First-principles data

AuCu2GaTe4 (space group I-42m), Cd substituting for Ga, 1 in 4 by r2SCAN => lattice parameter a 6.055 Å, unit-cell parameter c 12.03 Å, mean distance between the dopant and its 4 nearest neighbours 2.806 Å, volumetric strain based on volume per atom 1.032 %
RhCo6 (space group I4/mmm) by PBEsol => lattice parameter a 2.520 Å, unit-cell parameter c 24.18 Å